First-principles data

1. monoclinic Ba3Pd2Zn4 in C2/m: DFT-r2SCAN Re(ε) at 633 nm -6.4, absorptive part ε_2 of the complex permittivity for 633 nm light 13
2. orthorhombic Ba2Pd in Pnnm: DFT-r2SCAN Re(ε) at 633 nm -5.8, absorptive part ε_2 of the complex permittivity for 633 nm light 7.8
3. AuSb2S2 in P21/m: r2SCAN+rVV10 Re(ε) at 633 nm 8.1, absorptive part ε_2 of the complex permittivity for 633 nm light 10
4. BaSrAuGeSi2 in Fmmm: DFT-r2SCAN Re(ε) at 633 nm 9.0, absorptive part ε_2 of the complex permittivity for 633 nm light 15
5. cubic MgCu3 in Pm-3m: DFT-r2SCAN Re(ε) at 633 nm -12, absorptive part ε_2 of the complex permittivity for 633 nm light 3.2
6. HoAuSn in P63mc: DFT-r2SCAN Re(ε) at 633 nm 22, absorptive part ε_2 of the complex permittivity for 633 nm light 29
7. monoclinic Ca8AuGa2 in C2/m: DFT-r2SCAN Re(ε) at 633 nm -5.7, absorptive part ε_2 of the complex permittivity for 633 nm light 12
8. monoclinic Na2MgIrO4 in P2/m: DFT-r2SCAN Re(ε) at 633 nm 4.9, absorptive part ε_2 of the complex permittivity for 633 nm light 0.25
9. NdAg2In in Fm-3m: DFT-r2SCAN Re(ε) at 633 nm 1.6, absorptive part ε_2 of the complex permittivity for 633 nm light 23
10. orthorhombic FeAl (iron monoaluminide) in Imma: DFT-r2SCAN Re(ε) at 633 nm 2.8, absorptive part ε_2 of the complex permittivity for 633 nm light 15
11. tetragonal Pd2CuBi in P4/mmm: DFT-r2SCAN Re(ε) at 633 nm -9.8, absorptive part ε_2 of the complex permittivity for 633 nm light 21
12. rhombohedral Y2PtAl6Si4 in R-3m: DFT-r2SCAN Re(ε) at 633 nm 7.9, absorptive part ε_2 of the complex permittivity for 633 nm light 25
13. tetragonal WMnRh2 in P4/mmm: DFT-r2SCAN Re(ε) at 633 nm 11, absorptive part ε_2 of the complex permittivity for 633 nm light 42
14. orthorhombic LaAuZn2Ga in Imm2: DFT-r2SCAN Re(ε) at 633 nm -4.2, absorptive part ε_2 of the complex permittivity for 633 nm light 16
15. orthorhombic YPdAl4 in Cmcm: DFT-r2SCAN Re(ε) at 633 nm -2.3, absorptive part ε_2 of the complex permittivity for 633 nm light 26
16. orthorhombic WNiB2 in Pnma: DFT-r2SCAN Re(ε) at 633 nm -0.49, absorptive part ε_2 of the complex permittivity for 633 nm light 22
17. tetragonal Pt2AgIn in P4/mmm: DFT-r2SCAN Re(ε) at 633 nm -5.7, absorptive part ε_2 of the complex permittivity for 633 nm light 20
18. tetragonal GdCoAl5 in P4/mmm: DFT-r2SCAN Re(ε) at 633 nm 5.7, absorptive part ε_2 of the complex permittivity for 633 nm light 18
19. AuZn8 in I4/mmm: DFT-r2SCAN Re(ε) at 633 nm -35, absorptive part ε_2 of the complex permittivity for 633 nm light 12
20. rhombohedral SrIrCu2 in R-3m: DFT-r2SCAN Re(ε) at 633 nm 2.2, absorptive part ε_2 of the complex permittivity for 633 nm light 16
21. monoclinic Sr2PtP in P21/m: r2SCAN+rVV10 Re(ε) at 633 nm 7.5, absorptive part ε_2 of the complex permittivity for 633 nm light 16
22. monoclinic RuGa in C2/m: DFT-r2SCAN Re(ε) at 633 nm -0.43, absorptive part ε_2 of the complex permittivity for 633 nm light 27
23. tetragonal Zr2TiCu in P4/mmm: DFT-r2SCAN Re(ε) at 633 nm -13, absorptive part ε_2 of the complex permittivity for 633 nm light 22
24. monoclinic Sc5Se6 in C2/m: DFT-r2SCAN Re(ε) at 633 nm 2.2, absorptive part ε_2 of the complex permittivity for 633 nm light 1.6
25. tetragonal CrNi6Ir in I4/mmm: DFT-r2SCAN Re(ε) at 633 nm -13, absorptive part ε_2 of the complex permittivity for 633 nm light 30
26. orthorhombic Mg2GaGe in Amm2: DFT-r2SCAN Re(ε) at 633 nm 21, absorptive part ε_2 of the complex permittivity for 633 nm light 15
27. tetragonal Hf4Zn in I4/mmm: DFT-r2SCAN Re(ε) at 633 nm 0.46, absorptive part ε_2 of the complex permittivity for 633 nm light 18
28. rhombohedral Ba2Au17 in R-3m: DFT-r2SCAN Re(ε) at 633 nm -11, absorptive part ε_2 of the complex permittivity for 633 nm light 12
29. InGa2Al in Pmmm: DFT-r2SCAN Re(ε) at 633 nm -46, absorptive part ε_2 of the complex permittivity for 633 nm light 21
30. tetragonal Sr2ZrIrO6 in I4/m: DFT-r2SCAN Re(ε) at 633 nm 4.4, absorptive part ε_2 of the complex permittivity for 633 nm light 0.05
31. tetragonal VWCr2 in P4/mmm: DFT-r2SCAN Re(ε) at 633 nm 16, absorptive part ε_2 of the complex permittivity for 633 nm light 34
32. monoclinic Sr2IrIn2 in C2/m: DFT-r2SCAN Re(ε) at 633 nm -0.61, absorptive part ε_2 of the complex permittivity for 633 nm light 15